V_O+NH defect near the interface of orthorhombic-phase Hf0.5Zr0.5O2(100) on amorphous Al2O3, distance from interface 1 into the amorphous Al2O3: 0.0 Å by HSE (remark: one site in one model; the passivant doesn't stay bonded at the defect) → net spin moment, q = +3 1 Bohr magnetons, largest atomic Hirshfeld spin population, on N, charge state +3 0.61 Bohr magnetons
a C vacancy with added 2 H near the interface of SiO2 on the polar faces of 4H-SiC, 3.8 Å into the 4H-SiC from interface 1, the Si face, (0001), of 4H-SiC against SiO2 by HSE (remark: one site in one model) → net spin moment, q = +2 0.00 Bohr magnetons
oxygen interstitial near the heterointerface of an amorphous ZrO2 film on amorphous Al2O3, d = 4.3 Å into a-ZrO2 (interface 1), coordination 1 O + 2 Zr for charge +2 and 3 Zr for charge -2 by HSE (remark: one site in one model) → net spin moment, q = -1 1 Bohr magnetons, nearest-neighbor distance of the O atom, to Zr, charge state -1 2.095 Å, Q(O) from IAO analysis, charge state -1 -0.73 e, largest atomic Hirshfeld spin population, on O, charge state -1 0.61 Bohr magnetons
O vacancy with 2 N in place of 2 O beside it near the interface of monoclinic HfO2(001) on amorphous SiO2, 0.2 Å inside the m-HfO2 layer, measured from interface 1 by HSE (remark: one site in one model; the defect moves or rebonds away from this site) → net spin moment, q = 0 0.00 Bohr magnetons
a Si dangling bond (backed by three O) with added H near the interface of SiO2 on Si0.75Ge0.25(001) strained to Si, 3.6 Å into the amorphous SiO2 from interface 2 by HSE (remark: one site in one model) → net spin moment, q = 0 0.00 Bohr magnetons
P on Se's site beside P on Se's site in the same plane in free-standing monolayer 2H-WSe2 by HSE (remark: may be a broken-symmetry spin state; such sites, shapes and spins missed their lab check) → N_↑ − N_↓ (q = 0) 0.0 Bohr magnetons
interstitial H near the interface of SiO2 on Si(110), 3.0 Å into the amorphous SiO2 from interface 2, bonded to 1 O at charge +1, bonded to 1 Si at charge -1 by HSE (remark: one site in one model; its depth differs with its charge) → net spin moment, q = -1 0.00 Bohr magnetons, nearest-neighbor distance of the H atom, to Si, charge state -1 1.530 Å, Q(H) from IAO analysis, charge state -1 -0.28 e
O interstitial defect near the SiO2–GaN(1-100) interface, 5.4 Å into the GaN from interface 1, bonded to 4 Ga at charge +2, bonded to 1 Ga + 1 N at charge 0 by HSE (remark: one site in one model; the defect moves or rebonds away from this site) → net spin moment, q = +1 1 Bohr magnetons, nearest-neighbor distance of the O atom, to Ga, charge state +1 1.974 Å, Q(O) from IAO analysis, charge state +1 -0.71 e, largest atomic Hirshfeld spin population, on N, charge state +1 0.55 Bohr magnetons
an O vacancy with added H near the interface of orthorhombic Hf0.5Zr0.5O2(100) on amorphous SiO2, 1.8 Å into the orthorhombic Hf0.5Zr0.5O2 from interface 1 by HSE (remark: one site in one model; the passivant doesn't stay bonded at the defect; its depth differs with its charge) → net spin moment, q = +2 1 Bohr magnetons, nearest-neighbor distance of the H atom, to O, charge state +2 0.972 Å, Q(H) from IAO analysis, charge state +2 0.41 e, largest atomic Hirshfeld spin population, on Zr, charge state +2 0.74 Bohr magnetons
oxygen vacancy (V_O) close to the interface of ZnO(11-20) with amorphous Al2O3, 0.8 Å from interface 2 in a-Al2O3, coordinated by 2 Al and 1 Zn by HSE (remark: one site in one model) → net spin moment, q = +2 0.00 Bohr magnetons, shortest interatomic distance across the vacant site, Al-Zn, for charge state q = +2 4.04 Å
Si vacancy defect near the (001) Si/Al2O3 interface, site coordinated to 4 Si in the Si layer, 4.6 Å below its upper (001) interface with Al2O3 (interface 1) by HSE (remark: one site in one model; the defect moves or rebonds away from this site) → net spin moment, q = -2 0.00 Bohr magnetons, minimum Si–Si distance across the vacancy (q = -2) 2.36 Å
V_S + 2H defect close to the a-HfO2/1L-MoS2 interface, 1.5 Å from interface 1 in monolayer MoS2 by HSE06+D3(BJ) (remark: one site in one model; the passivant doesn't stay bonded at the defect; its depth differs with its charge) → net spin moment, q = +2 0.00 Bohr magnetons
near-interface In_P in the pseudomorphic In0.5Ga0.5As/InP(001) heterostructure, in InP, 8.1 Å from interface 1, bonded to 4 In atoms by HSE (remark: one site in one model) → net spin moment, q = -2 0.00 Bohr magnetons, nearest-neighbor distance of the In atom, to In, charge state -2 2.641 Å, Q(In) from IAO analysis, charge state -2 -0.45 e
O vacancy near the interface between amorphous SiO2 and monolayer MoS2, SiO2 on top, a-SiO2 side, 3.2 Å from interface 2, site with 2 Si nearest neighbors by HSE06+D3(BJ) (remark: one site in one model) → net spin moment, q = +1 1 Bohr magnetons, minimum Si–Si distance across the vacancy (q = +1) 2.97 Å, largest atomic Hirshfeld spin population, on Si, charge state +1 0.35 Bohr magnetons
Ga dangling bond (backed by three N) with added NH2 near the interface of Al2O3 on Al0.25Ga0.75N(0001), interface 1 (Al2O3 on Ga-polar Al0.25Ga0.75N(0001)), 0.8 Å into the Al0.25Ga0.75N by HSE (remark: one site in one model; the passivant also bonds to other atoms; its depth differs with its charge) → net spin moment, q = 0 0.00 Bohr magnetons
an N dangling bond (backed by two Si and one Ga) with added F near the interface of Si3N4 on the polar faces of GaN, 1.3 Å into the amorphous Si3N4 from interface 1, the Ga face, (0001), of GaN against Si3N4 by HSE (remark: one site in one model; the passivant doesn't stay bonded at the defect; the defect moves or rebonds away from this site) → net spin moment, q = -1 1 Bohr magnetons, nearest-neighbor distance of the F atom, to Ga, charge state -1 1.982 Å, Q(F) from IAO analysis, charge state -1 -0.51 e, largest atomic Hirshfeld spin population, on N, charge state -1 0.49 Bohr magnetons
interstitial H near the interface of amorphous SiO2 on β-Ga2O3(-201), 5.2 Å into the β-Ga2O3 from interface 1, bonded to 1 O at charge +1, bonded to 1 Ga at charge -1 by HSE (remark: one site in one model; its depth differs with its charge) → net spin moment, q = +1 0.00 Bohr magnetons, nearest-neighbor distance of the H atom, to O, charge state +1 0.963 Å, Q(H) from IAO analysis, charge state +1 0.38 e
near-interface Hf_Ga in an a-HfO2/a-InGaZnO4 stack, a-InGaZnO4 side, 2.9 Å from interface 1, site with 4 O nearest neighbors by HSE (remark: one site in one model) → net spin moment, q = +1 0.00 Bohr magnetons, nearest-neighbor distance of the Hf atom, to O, charge state +1 1.942 Å, Q(Hf) from IAO analysis, charge state +1 1.56 e
B occupying a lattice site of Si with additional H near the interface between a film of HfO2 and its Si(001) substrate, depth 0.0 Å into a-HfO2 above interface 1, the upper Si(001) face by HSE (remark: one site in one model; the passivant doesn't stay bonded at the defect) → net spin moment, q = 0 0.00 Bohr magnetons
substitutional NO at the Se site in a freestanding InSe monolayer by HSE (remark: such sites, shapes and spins missed their lab check) → N_↑ − N_↓ (q = +2) 1 Bohr magnetons, N_↑ − N_↓ (q = +1) 0.0 Bohr magnetons, N_↑ − N_↓ (q = 0) 1 Bohr magnetons, N_↑ − N_↓ (q = -1) 0.0 Bohr magnetons
P_Si with additional H near the interface of HfO2/SiO2 on strained Si0.75Ge0.25(001) (strained to Si), 2.1 Å from interface 1 into the Si0.75Ge0.25, whose upper (001) face abuts SiO2 by HSE (remark: one site in one model) → net spin moment, q = 0 0.00 Bohr magnetons
•N≡Ga3 dangling bond with an added F, near the interface of Si3N4 on polar-face Al0.25Ga0.75N, interface 2 (Si3N4 on N-polar Al0.25Ga0.75N(000-1)), 1.0 Å into the Al0.25Ga0.75N by HSE (remark: one site in one model) → net spin moment, q = 0 0.00 Bohr magnetons, nearest-neighbor distance of the F atom, to N, charge state 0 1.448 Å, Q(F) from IAO analysis, charge state 0 -0.21 e
Ga on Hf's site near the interface of amorphous HfO2 on amorphous In3GaZn2O8, 1.9 Å into the amorphous HfO2 from interface 1, at a site bonded to 8 O by HSE (remark: one site in one model) → net spin moment, q = +1 0.00 Bohr magnetons, nearest-neighbor distance of the Ga atom, to O, charge state +1 1.835 Å, Q(Ga) from IAO analysis, charge state +1 1.00 e
interstitial H near the interface of HfO2 on Ge(001), 7.0 Å into the Ge from interface 1, the upper (001) face of Ge against HfO2, bonded to 2 Ge at charge +1, bonded to 1 Ge at charge -1 by HSE (remark: one site in one model) → net spin moment, q = 0 1 Bohr magnetons, nearest-neighbor distance of the H atom, to Ge, charge state 0 1.656 Å, Q(H) from IAO analysis, charge state 0 -0.07 e, largest atomic Hirshfeld spin population, on Ge, charge state 0 0.25 Bohr magnetons
As_Ga point defect near the Al2O3/As-terminated GaAs(001) heterointerface, GaAs side of interface 2, 5.2 Å in, lower (001) face of GaAs with As termination against Al2O3, 4 As first neighbours by HSE (remark: one site in one model) → net spin moment, q = +2 0.00 Bohr magnetons, nearest-neighbor distance of the As atom, to As, charge state +2 2.475 Å, Q(As) from IAO analysis, charge state +2 0.30 e
an O vacancy with added 2 H near the interface of Al2O3 on As-terminated In0.5Ga0.5As(001), 1.0 Å into the amorphous Al2O3 from interface 1, the upper As-terminated (001) face of In0.5Ga0.5As against Al2O3 by HSE (remark: one site in one model) → net spin moment, q = 0 0.00 Bohr magnetons
defect complex of C_O and H near the interface of amorphous Al2O3 on amorphous InGaZn4O7, distance from interface 1 into the amorphous InGaZn4O7: 1.9 Å by HSE (remark: one site in one model; the passivant doesn't stay bonded at the defect) → net spin moment, q = +7 0.00 Bohr magnetons
O-vacancy defect with NH added, near the a-La2O3/a-SiO2 heterointerface, distance from interface 1 into the amorphous La2O3: 1.8 Å by HSE (remark: one site in one model) → net spin moment, q = +1 1 Bohr magnetons, largest atomic Hirshfeld spin population, on N, charge state +1 0.74 Bohr magnetons
S-decorated O vacancy near the interface of amorphous SiO2 on amorphous InGaZnO4, distance from interface 1 into the amorphous InGaZnO4: 6.4 Å by HSE (remark: one site in one model) → net spin moment, q = +2 0.00 Bohr magnetons, nearest-neighbor distance of the S atom, to O, charge state +2 1.628 Å, Q(S) from IAO analysis, charge state +2 0.28 e
in-layer H interstitial defect in free-standing ML 1T-HfSe2 by HSE (remark: the same atoms are lower as another defect; such sites, shapes and spins missed their lab check) → N_↑ − N_↓ (q = -1) 0.0 Bohr magnetons, d_NN(H–Hf), q = -1 2.06 Å, Q_B(H) at q = -1 -0.53 e
oxygen interstitial near the heterointerface of an amorphous HfO2 film on amorphous In2O3, distance to interface 2 = 0.3 Å, in a-HfO2, local coordination 1 Hf + 2 O at q = +2, 3 Hf at q = -2 by HSE (remark: one site in one model) → net spin moment, q = +2 0.00 Bohr magnetons, nearest-neighbor distance of the O atom, to O, charge state +2 1.410 Å, Q(O) from IAO analysis, charge state +2 -0.01 e
Al on Se's site in free-standing monolayer 1T-PtSe2 by HSE (remark: such sites, shapes and spins missed their lab check) → N_↑ − N_↓ (q = -1) 0.0 Bohr magnetons, d_NN(Al–Pt), q = -1 2.34 Å, Q_B(Al) at q = -1 2.04 e